When the reaction O-[C4H12NSi]* + MoCl5 → O-MoCl4* + [C4H12NSi]Cl at a full inhibitor layer of bis(dimethylamino)dimethylsilane (bound by SiMe2(NMe2)2 + H* → SiC4H12N* + C2H7N; 1.8 per nm²) on amorphous Al2O3 with 7.2 OH per nm² (1.11 nm² cell, gas at 10 Pa) is calculated with transition-state theory on rev-vdW-DF2//r2SCAN+rVV10 (remark: not checked against measurements; an unconfirmed saddle; one patch of a glass that a learned potential made; other bonds change too; the slab has a lower form; with estimated vibrations), the log10 of the net rate per site in s⁻¹ at 250 °C, ignoring competing reactions is -8.3, the log10 of the net rate per site in s⁻¹ at 400 °C, ignoring competing reactions is -7.0 and the log10 of the net rate per site in s⁻¹ at 550 °C, ignoring competing reactions is -6.1.

We ran r2SCAN meta-GGA on Ta on Si's site in beta-Si3N4 [P63/m] (remark: the spin is unsure) and found that its number of unpaired electrons in the +1 charge state is 0.0, its number of unpaired electrons in the 0 charge state is 1, its number of unpaired electrons in the -3 charge state is 0.0 and its number of unpaired electrons in the -4 charge state is 1.

We ran r2SCAN+rVV10 on the etch step HBr(g) → Br (on 3 Y) + H (on 1 O) (HBr splitting its H-Br bond, starting over Y and O) on bare bixbyite Y2O3(111) slab (1.94 nm² cell) and found that its calculated gap between the highest occupied and lowest unoccupied levels of the thin slab before reaction, including surface states is 3.49 eV and its calculated electronic gap of the thin slab model with surface-bound products, counting surface states is 3.52 eV.

When Al(N(CH3)2)2Cl* on CoAl(110) with mixed Al/Co termination is calculated with detailed balance with unit sticking on r2SCAN+rVV10//rev-vdW-DF2 (remark: the same calculation in rev-vdW-DF2 missed its lab check on binding energies; the slab's lower magnetic state isn't used), the base-10 logarithm of the desorption rate constant in s⁻¹ at 200 °C is -8.3, the base-10 logarithm of the desorption rate constant in s⁻¹ at 300 °C is -3.4 and the base-10 logarithm of the desorption rate constant in s⁻¹ at 400 °C is -0.1.